Computed values

- adsorbed H atom on the Si-terminated (011) surface of PtSi (cell axes b < a < c) carrying 6.3 preadsorbed I per nm², supercell area of 1.58 nm²: RPBE//rev-vdW-DF2 (remark: the same calculation in rev-vdW-DF2 missed its lab check on clean surfaces; the surface itself rearranges) H2(g)-referenced formation energy 0.23 eV, change in adsorbate binding energy from the clean surface (positive = weakened, negative = strengthened) 0.82 eV
- reaction Ir(MeCp)(cod)* → Ir(cod)* + (MeCp)* on Ir(111) precovered with 5.0 O per nm², 1.61 nm² cell, cod: 1,5-cyclooctadiene: harmonic transition-state theory on optB88-vdW//rev-vdW-DF2 (remark: the same calculation in rev-vdW-DF2 missed its lab check on clean surfaces' barriers; the barrier may be too high, as the path starts above the reactants' lowest state; any barrier to entering the layer is left out; the saddle is mainly another motion than the bond's breaking; may be too fast, as any rise to the separated fragments isn't counted) log10(reaction probability per collision from the gas) at 300 °C, site blocking by the layer ignored -0.2
- Fe at the coincidence interface between Cu(111) and bcc Ta(110), one solute atom per 0.78 nm², with Ta strained 3.1% and -2.7% to fit a 14:10 surface-cell match at 10.2° rotation: RPBE (remark: the same calculation in r2SCAN missed its lab check; an idealized interface, with no sites tried inside the Ta; the conductor would break within itself first) Rice-Wang strengthening energy per solute atom (positive = strengthening, negative = embrittling), solute remaining on the Cu surface 0.32 eV
- Si40O70 model of amorphous SiOₓ with x = 1.75, reaction Si-Si + NH3 → Si-NH2 + H-Si of one molecule with one Si-Si bond, one scissile bond of 2.37 Å chosen for a low-energy transition state, 3 O and 1 Si around the attacked Si, 3 O and 1 Si around the leaving Si at 107°, 110° and 112° to the scissile bond: rev-vdW-DF2 on r²SCAN+rVV10 geometries (remark: not checked against measurements; the glass is a bond-switching model) ΔE(free molecule + empty glass → pre-reaction complex) -0.61 eV
- Si(110) with adsorbed H covering the rest of the surface, band of the Ge-H stretch of GeH bonded to Ge and two Si (one mode per cell) at the reacting site before the step Br* + H* → HBr(g) (at two bonded surface atoms (Ge-Br and Ge-H)), 1.3 nm² surface cell: DFT-PBEsol ⟨d⟩ of the stretching bonds 1.546 Å
- α-cristobalite SiO2(101) surface with 4.9 single silanol groups per nm², C atom (in C8H20HfN2; bonded to 2 H, N and C; C-N 1.47 Å, C-C 1.53 Å; one of 3 alike) of the adsorbed product of the step O-Hf(NEt2)3* + H → O-Hf(NEt2)2* + HNEt2 (earlier: Hf(NEt2)4 binds at O-H and loses NEt2 as HNEt2), surface coverage 0.61 nm⁻²: HSE06 ΔSCF on r²SCAN+rVV10 geometries (remark: not checked against measurements; the product may have lower forms) core-level C 1s binding-energy shift (relative to C bonded to 2 H, N and C in gaseous Hf(NEt2)4, a mean over 8 such atoms) -0.20 eV
- hexagonal lanthanum oxide, Sr_La-Hf_La complex, charge +1, spin 1/2, about C1 symmetry, nucleus: Sr with 6 O at 2.41 to 2.76 Å, part of the defect, 5.46 Å from the atom with the most spin: DD-PBE0 on HSE06 geometries (remark: a lower, rearranged state exists) ⁸⁷Sr quadrupole coupling e²Qq/h 78.6 MHz, ∫(ρ↑ − ρ↓) dV over the atom's Voronoi cell 0.000 electrons
- amorphous gallium-zinc oxide (1:5 Ga:Zn), Zn atom (bonded to 4 O; to 5 O without the defect; 2.37 Å from the defect) at an O vacancy holding one H (charge -1; as H on metal; the missing O was bonded to 4 Zn; nearest metals Zn at 1.6 Å, Zn at 1.8 Å, Zn at 1.8 Å, Zn at 2.5 Å and Zn at 3.4 Å): HSE06 on r²SCAN geometries (remark: such values missed their lab check; a learned potential made the glass; metals trap two of the electrons, and in HSE06 such forms are almost never as stable as charge +1; the sign means little, as η is near 1) ⁶⁷Zn NQCC (C_Q) -20.6 MHz